Sc2CuAgO4 [C2/m], at p = 4.5 GPa by r²SCAN → lattice constant a 24.24 Å, lattice constant b 3.181 Å, lattice constant c 5.492 Å, density 5.225 g/cm³, mean distance to the nearest neighbour 1.967 Å, shortest distance from Cu to its first shell of neighbours 1.847 Å
SrHg4Ge3 [P4/mmm] by HSE06 (remark: without LO-TO splitting) → highest zone-center phonon frequency 221 cm⁻¹
CdAuSn [F-43m] by AM05 → formation energy -0.19 eV per atom
PtPd2Cu [P4/mmm] by MVS → density of states within about 0.2 eV of the Fermi level 0.891 states/eV per atom, mean Fermi velocity 3.967 10⁵ m/s
ordered Hf1.5Zr3Ti1.5FeSe2 [P31m] by r²SCAN → volume 18.3 Å³ per atom
CsRbAgP [P21/m] by HSE06 → mean distance from the P site to its 2 nearest neighbours 2.454 Å
Mo4Re [I4/m] by r²SCAN → density 12.21 g/cm³, mean distance to the nearest neighbour 2.700 Å, lattice constant a 7.025 Å, lattice constant c 3.142 Å, mean distance from the Re site to its 8 nearest neighbours 2.726 Å
HfZnMn [I4mm] by r²SCAN (remark: doubtful: it relaxed to a cell whose proportions differ from the given one's by over 8%) → density of states within about 0.4 eV of the Fermi level 0.482 states/eV per atom, shear modulus (Hill average) 66.21 GPa, Young's modulus (Hill average) 164.7 GPa, highest zone-centre vibration of the computed cell 215.1 cm⁻¹, largest spin moment on one atom 3.703 μB, Poisson's ratio (Hill average) 0.244